Calculations on the reaction MoOCl3* + H2 → MoHOCl2* + HCl on amorphous SiO2 with 4.1 OH per nm², carrying the product of O-H* + MoOCl4 → O-MoOCl3* + HCl (1.45 nm² cell) with optB88-vdW//r²SCAN+rVV10 (remark: not checked against measurements; one patch of a glass that a learned potential made; the slab has a lower form) yield a reaction barrier from the adsorbed state of 1.28 eV, a transition-state energy referenced to the reactants at infinite separation of 1.25 eV, a reaction energy to the adsorbed products, relative to the separated reactants of 0.64 eV, a reaction energy between isolated reactants and isolated products of 1.09 eV and a reaction energy for desorption of the gaseous product of 0.45 eV.

With r²SCAN, we obtain for a Ga atom (bonded to 4 O; 3.22 Å from the defect) at interstitial H (charge -1; as H on metal; nearest metals Ga at 1.6 Å, Zn at 2.1 Å, Ga at 3.2 Å, Zn at 3.4 Å and In at 3.7 Å) in underdense amorphous InGaZnO₄ of density 4.75 g/cm³ (remark: not checked against measurements; a learned potential made the glass; usually not the lowest form at this charge; without the cell's charged background, about 0.2 eV higher per unit of positive charge; with the core hole its sign may differ) a ΔEB(Ga 1s, initial state) with respect to the pristine-film Ga average of -0.61 eV and an initial-state Ga 1s core-level shift (CLS) from the same atom's binding energy in the pristine structure of -0.04 eV.